Simulation summary

crystal	case	theory	remark	result
InGaZnO4 in a low-density amorphous state at 5.24 g/cm³	In atom (neighbours O at 2.05, 2.08, 2.08 and 2.21 Å; nearest metal Ga at 3.08 Å; 2.44 Å from the defect) at an O vacancy (charge +1; the missing O was bonded to 2 In and 1 Ga; nearest metals Ga at 1.8 Å, In at 2.3 Å, In at 2.4 Å, Ga at 3.2 Å and In at 3.4 Å)	LAK on r2SCAN geometries	a learned potential made the glass; this form is never the stable one in HSE06	s-like net spin within the atom's PAW radius 0.003 electrons; α minus β p-electron population in the atom's PAW sphere 0.001 electrons; l = 2 spin population in the atom's PAW augmentation sphere 0.003 electrons
amorphous In-Ga-Zn oxide (In:Ga:Zn = 1:3:2)	O atom (neighbours Ga at 1.84 Å (which has 5 O), Zn at 1.93 Å (4 O), Zn at 1.96 Å (4 O); 2.49 Å from the defect) at interstitial H (charge 0; as H on metal; nearest metals Zn at 1.8 Å, Ga at 1.9 Å, Ga at 2.8 Å, Ga at 2.8 Å and Zn at 3.1 Å)	r²SCAN	a learned potential made the glass; this form is never the stable one in HSE06	s-like net spin within the atom's PAW radius 0.002 electrons; α minus β p-electron population in the atom's PAW sphere 0.111 electrons
a-InGaZnO (In:Ga:Zn = 1:2:1)	In atom (neighbours O at 2.09, 2.13, 2.15, 2.21, 2.28 and 2.41 Å; nearest metal Ga at 3.15 Å; 5.06 Å from the defect) at an O vacancy (charge +1; the missing O was bonded to 2 Ga and 1 Zn; nearest metals Ga at 1.7 Å, Zn at 2.0 Å, Ga at 2.6 Å, Zn at 3.4 Å and Ga at 3.5 Å)	HSE06 on r2SCAN geometries	a learned potential made the glass; this form is never the stable one in HSE06	s-like net spin within the atom's PAW radius 0.001 electrons; α minus β p-electron population in the atom's PAW sphere 0.001 electrons; l = 2 spin population in the atom's PAW augmentation sphere 0.001 electrons